DFT results

Sc6CoBi2 (P-62m) was studied in r²SCAN, where its L* (CIELAB colour) equals 72, its CIE 1976 a* coordinate equals 3, its b* (CIELAB color) equals 1 and its CIELAB chroma C* equals 3.

ScCo2GeC (Cmcm) was studied in r²SCAN, where its L* (CIELAB colour) equals 75, its CIE 1976 a* coordinate equals 1, its b* (CIELAB color) equals 1 and its CIELAB chroma C* equals 1.